[r2SCAN+rVV10] bare (010) surface of NiSi (space group Pnma, b < a and b < c), S atom (in SH; bonded to H, and to Si of the surface) of reacted H2S (split into SH (on Si) and H (on Si)), surface concentration Γ = 0.89 nm⁻² (remark: the thin slab distorts; the surface is metastable, as it has a lower form; other products may be lower): d_S-H = 1.35 Å, S–Si bond length to the surface = 2.16 Å, vertical distance above the highest heavy atom of the adsorbate-free surface = 2.1 Å
[r2SCAN+rVV10] bare (0001) face of beta-Si3N4, S atom (in SH; bonded to H, and to Si of the surface; donating an H bond to N) of reacted H2S (split into SH (on Si) and H (on N)), surface concentration Γ = 0.67 nm⁻² (remark: the surface is metastable, as it has a lower form; other products may be lower): d_S-H = 1.38 Å, S–Si bond length to the surface = 2.10 Å, H···A contact length of the donated hydrogen bond (A = N) = 1.80 Å, vertical distance above the highest heavy atom of the adsorbate-free surface = 1.7 Å
[r2SCAN+rVV10] dehydrated a-SiO2 surface carrying free OH groups (1.4 per nm²) alongside strained, exposed Si atoms, S atom (bonded to H and C, and to Si of the surface) of intact adsorbed HexSH, surface concentration Γ = 0.69 nm⁻² (remark: one small patch, and a learned potential made the glass; the surface is metastable, as it has a lower form): d_S-H = 1.34 Å, d_S-C = 1.83 Å, S–Si bond length to the surface = 2.34 Å, vertical distance above the highest heavy atom of the adsorbate-free surface = 0.6 Å
[r2SCAN+rVV10] aminated m-HfO2(001) with 3.8 bridging NH2/nm² and 3.8 bridging OH/nm², S atom (bonded to H and C, and to Hf of the surface; accepting an H bond from N) of intact adsorbed EtSH, surface concentration Γ = 0.95 nm⁻² (remark: the surface is metastable, as it has a lower form): d_S-H = 1.34 Å, d_S-C = 1.82 Å, S–Hf bond length to the surface = 2.98 Å, H···A hydrogen-bond length (accepted from N) = 2.41 Å, vertical distance above the highest heavy atom of the adsorbate-free surface = 1.4 Å
[r2SCAN+rVV10] clean Mo(110), S atom (bonded to H and C, and to 2 Mo of the surface) of intact adsorbed BuSH, surface concentration Γ = 0.89 nm⁻² (remark: at best metastable, as a reacted form is lower): d_S-H = 1.36 Å, d_S-C = 1.85 Å, length of the shortest bond from sulfur to surface molybdenum = 2.42 Å, d_max(S–Mo_surf) = 2.45 Å, vertical distance above the highest heavy atom of the adsorbate-free surface = 2.1 Å
[r2SCAN+rVV10] a-Al2O3 functionalized with OH at 7.2 groups/nm², S atom (bonded to H and C, and to Al of the surface) of intact adsorbed EtSH, surface concentration Γ = 0.90 nm⁻² (remark: one small patch, and a learned potential made the glass; the surface is metastable, as it has a lower form): d_S-H = 1.34 Å, d_S-C = 1.83 Å, S–Al bond length to the surface = 2.56 Å, vertical distance above the highest heavy atom of the adsorbate-free surface = 0.4 Å
[r2SCAN+rVV10] clean Ir(111), S atom (bonded to H and C, and to Ir of the surface) of intact adsorbed EtSH, surface concentration Γ = 0.98 nm⁻²: d_S-H = 1.35 Å, d_S-C = 1.84 Å, S–Ir bond length to the surface = 2.31 Å, vertical distance above the highest heavy atom of the adsorbate-free surface = 2.4 Å